First-principles data

Crystal  Symmetry  Theory  Remark  Result
W2MoTe2Se2S2  P3m1  hybrid DFT (HSE06)  -  calculated lowest direct bandgap 0.28 eV; calculated Eg^SOC 0.00 eV
SnCs₃Te₃  No. 15  hybrid DFT (HSE06)  -  calculated lowest direct bandgap 1.87 eV; calculated Eg^SOC 1.78 eV; calculated smallest same-k valence-to-conduction gap with SOC 1.78 eV
SrYAuSe2S  Cmcm  hybrid DFT (HSE06)  -  calculated lowest direct bandgap 2.08 eV; calculated Eg^SOC 2.03 eV; calculated smallest same-k valence-to-conduction gap with SOC 2.03 eV
C8H13NO5S  Cmc21  hybrid DFT (HSE06)  -  calculated lowest direct bandgap 4.96 eV; calculated Eg^SOC 4.88 eV
InCoLa₂O₆  No. 14  hybrid DFT (HSE06)  -  calculated lowest direct bandgap 3.81 eV; calculated Eg^SOC 3.76 eV
Tl₂Cu₃Se₆O₁₈  No. 2  hybrid DFT (HSE06)  -  calculated lowest direct bandgap 3.56 eV; calculated Eg^SOC 3.48 eV
Li₃CoCO₇P  No. 11  hybrid DFT (HSE06)  -  calculated lowest direct bandgap 4.90 eV
Rb5PuO4  P-1  hybrid DFT (HSE06)  -  calculated lowest direct bandgap 0.49 eV
(C₆H₈N₂)(C₆Br₂F₄)  No. 2  hybrid DFT (HSE06)  -  calculated lowest direct bandgap 4.43 eV; calculated Eg^SOC 4.20 eV
ZnMg₃Cl₈  No. 166  hybrid DFT (HSE06)  -  calculated lowest direct bandgap 5.92 eV; calculated Eg^SOC 5.92 eV
PuCs₃Cl₇  No. 8  hybrid DFT (HSE06)  -  calculated lowest direct bandgap 2.28 eV
TlCsSb  No. 2  hybrid DFT (HSE06)  -  calculated lowest direct bandgap 0.15 eV; calculated Eg^SOC 0.21 eV; calculated smallest same-k valence-to-conduction gap with SOC 0.21 eV
C₁₆H₁₆O₂  No. 14  hybrid DFT (HSE06)  -  calculated lowest direct bandgap 1.70 eV; calculated Eg^SOC 1.54 eV
KCaPSe4  P21/m  hybrid DFT (HSE06)  -  calculated lowest direct bandgap 2.59 eV; calculated Eg^SOC 2.45 eV
TiSr₃Ge₂O₉  No. 164  hybrid DFT (HSE06)  -  calculated lowest direct bandgap 4.50 eV; calculated Eg^SOC 4.20 eV
BiZnCrO5  P21/c  hybrid DFT (HSE06)  -  calculated lowest direct bandgap 2.10 eV; calculated Eg^SOC 1.98 eV
PrHF₁₀B₂  No. 11  hybrid DFT (HSE06)  4f levels left out  calculated lowest direct bandgap 9.98 eV
Ni4AmO8  C2/m  hybrid DFT (HSE06)  -  calculated lowest direct bandgap 1.65 eV
PuAgH₂Cl₈  No. 2  hybrid DFT (HSE06)  -  calculated lowest direct bandgap 1.41 eV
C₇H₁₃Cl₂N₃OPt  No. 2  hybrid DFT (HSE06)  -  calculated lowest direct bandgap 4.21 eV; calculated Eg^SOC 3.90 eV; calculated smallest same-k valence-to-conduction gap with SOC 4.00 eV
LiAgZn2F8  Cmmm  hybrid DFT (HSE06)  -  calculated lowest direct bandgap 1.66 eV; calculated Eg^SOC 1.66 eV; calculated smallest same-k valence-to-conduction gap with SOC 1.68 eV
Ta₂SrTl₂O₇  No. 139  hybrid DFT (HSE06)  -  calculated lowest direct bandgap 3.69 eV; calculated Eg^SOC 3.01 eV; calculated smallest same-k valence-to-conduction gap with SOC 3.66 eV
ThBrCl₃  No. 63  hybrid DFT (HSE06)  -  calculated lowest direct bandgap 4.30 eV; calculated Eg^SOC 4.17 eV; calculated smallest same-k valence-to-conduction gap with SOC 4.25 eV
HfSnO4  Cmmm  GW (G0W0 from r2SCAN)  -  calculated lowest direct bandgap 4.65 eV; QP weight at the VBM 0.77; quasiparticle weight at the conduction band minimum 0.84; calculated Eg^SOC 4.65 eV; calculated smallest same-k valence-to-conduction gap with SOC 4.65 eV